Calculated properties

With PBEsol at r2SCAN's lattice, we obtain for C on Si's site next to C on Si's site in β-Si3N4 (P63/m) (charge -4, C1 but nearly Cs symmetry) (remark: the structure may be metastable in r2SCAN; further local modes may be missing) a smallest bond length r(C–N) at the defect centre of 1.198 Å and a d(C–C) at the defect of 1.319 Å.